DFT results

transition-state theory on RPBE//r2SCAN+rVV10 predicts that the reaction O-SnMe3* + NH3 → O-SnMe2(NH2)* + CH4 (co-reactant's ligand exchange; following O-H* + SnMe4 → O-SnMe3* + CH4; the grafted Sn is bonded to one O of the surface) on α-cristobalite SiO2(101) with 4.9 single silanols per nm² (1.63 nm² cell) (remark: r2SCAN+rVV10 missed its lab check on barriers; a higher saddle may lie on the way) has a base-10 logarithm of the forward reaction rate (s⁻¹ per vacant site) for the gaseous reactant at 1 Torr and 100 °C of -19.4, a base-10 logarithm of the forward reaction rate (s⁻¹ per vacant site) for the gaseous reactant at 1 Torr and 200 °C of -15.0, a base-10 logarithm of the forward reaction rate (s⁻¹ per vacant site) for the gaseous reactant at 1 Torr and 300 °C of -12.0, a base-10 logarithm of the forward reaction rate (s⁻¹ per vacant site) for the gaseous reactant at 1 Torr and 400 °C of -10.0, a log10(k/s⁻¹) from the adsorbed state at 100 °C of -12.8 and a log10(k/s⁻¹) from the adsorbed state at 200 °C of -7.7.